DFT results

When monoclinic Cu2Na3O4 [P21/c] is calculated with r²SCAN, the net magnetic moment is 0.00 μB per atom. When Na2Mn2P3O9N [P213] is calculated with r2SCAN+rVV10 (remark: the magnetic order is undecided), the net magnetic moment is 0.00 μB per atom. When ReTeS [F-43m] is calculated with r²SCAN, the net magnetic moment is 0.00 μB per atom. When orthorhombic PdK2I2Br4 [Imm2] is calculated with r²SCAN, the net magnetic moment is 0.00 μB per atom. When rhombohedral Be4Rh3 [R-3] is calculated with r²SCAN, the net magnetic moment is 0.00 μB per atom. We ran r2SCAN+U on rhombohedral CoCu2O4 [R3m] and found that its net magnetic moment is 0.57 μB per atom. When orthorhombic Y3AsTe2Cl2 [Immm] is calculated with r2SCAN+rVV10, the net magnetic moment is 0.00 μB per atom. When LuAcS3 [Cmcm] is calculated with r²SCAN, the net magnetic moment is 0.00 μB per atom.